Computed values

We ran r²SCAN+rVV10 on Zr4TaAl (Amm2) (remark: doubtful: the cell and its end members may not have kept one structure) and found that its ΔH_mix relative to Ta5Al (Cmmm) and Zr5Al (Cmmm) is 57.31 meV/atom.